Crystal  Symmetry  Case  Method  Remark  Result  measured
UB2  P6/mmm  -  r2SCAN  -  density 12.90 g/cm³; energy above competing phases -128 meV/atom; cohesive energy 6.55 eV/atom; states at Fermi level 0.66 per eV per atom  density = 12.7 g/cm³ (hexagonal), cohesive energy = 430.3 kcal/mol (derived from formation enthalpy at 298 K)
CrMgO7P2  #3  -  r2SCAN+U  -  magnetic moment 0.00 μB/atom  -
AlLiSc2Sn2  #71  -  r2SCAN  -  volume 21.1 Å³/atom  -
BDyS3  #148  -  r2SCAN+rVV10  4f moments left out  magnetic moment 0.00 μB/atom  -
Ba3Fe2O7  #64  -  r2SCAN+U  -  magnetic moment 0.67 μB/atom  -
Cs2I4Mn  #121  -  r2SCAN+rVV10  -  formation energy -1.35 eV/atom  -
Ni2O6RuSc  #146  -  r2SCAN+U  the magnetic order is undecided  largest atomic moment 1.62 μB; magnetisation 0.11 T  -
H2La2Se  #164  -  r2SCAN  -  volume 20.5 Å³/atom  -
O7P2Sn2  #43  -  r2SCAN  -  magnetic moment 0.00 μB/atom  -
CeO4Ra2  #139  -  HSE06  -  theoretical least direct gap 4.29 eV  -
BrHg2O  #15  -  HSE06  -  theoretical least direct gap 2.70 eV  -
W3TeSe2S3  P21  -  r2SCAN+rVV10  -  formation energy -0.67 eV/atom  -
InLiMg2Te4  #31  -  DD-r2SCANH with spin-orbit coupling  -  excess of the least direct gap over the band gap by DD-r2SCANH 0.15 eV  -
NO6Si3  #36  start: r²SCAN  G₀W₀@r2SCAN  -  least direct gap by G0W0 from r2SCAN 10.01 eV; excess of the least direct gap over the band gap by G0W0 from r2SCAN 0.02 eV  -
YAuTe2  P-3m1  -  r2SCAN+rVV10  -  density 8.10 g/cm³; energy above competing phases 159 meV/atom; cohesive energy 4.20 eV/atom  -
GdO6ScW  #4  -  r2SCAN+U  -  density 6.97 g/cm³; energy above competing phases 52 meV/atom  -
BBeRh  #216  -  r2SCAN  -  volume 10.8 Å³/atom  -
MoH2S2  P-6m2  -  HSE06  -  theoretical band gap 1.99 eV  -
AgCl3CuRb  #4  -  HSE06  -  formation energy -1.12 eV/atom  -
BeLaNi12  #226  -  r2SCAN+rVV10  -  volume 12.0 Å³/atom  -
Bi5Mg7  #166  -  r2SCAN+rVV10  -  density 6.09 g/cm³; cohesive energy 2.38 eV/atom; states at Fermi level 0.258 per eV per atom  -
LiCu3Ni4O8  C2/m  -  r2SCAN  -  formation energy -1.06 eV/atom  -
ordered K2.5Na0.5P  #187  -  evGW0 from r2SCAN  -  least direct gap by evGW0 1.30 eV  -
BrCa2F4Rb  #99  -  r2SCAN+rVV10  -  theoretical band gap 5.56 eV  -
Cu3Au-type Mn3Pt  -  -  PBE  -  magnetic moment 0.36 μB/atom  -
scheelite-type AsO4Pr  -  -  r2SCAN  -  density 5.97 g/cm³; energy above competing phases -226 meV/atom  -
Lu4O9Yb3  #12  -  HSE06  -  formation energy -3.31 eV/atom  -
LaS4Sc2  #63  -  r2SCAN+rVV10  -  mean voltage with Li down to 0.05 V 0.34 V; capacity for Li down to 0.05 V 450 mAh/g; change of volume with Li down to 0.05 V 61 %  -
B2SnTeTi4  #187  nonmagnetic calculation  r2SCAN  -  bulk modulus 124 GPa  -
Pb7Br3Cl11  Pm  -  r2SCAN+rVV10  -  formation energy -1.35 eV/atom  -
CaFe2S4  #66  -  r2SCAN  -  magnetic moment 0.00 μB/atom  -
Y8As3I8  R-3m  -  r2SCAN+rVV10  -  density 5.23 g/cm³; energy above competing phases 34 meV/atom; cohesive energy 4.49 eV/atom; states at Fermi level 0.28 per eV per atom  -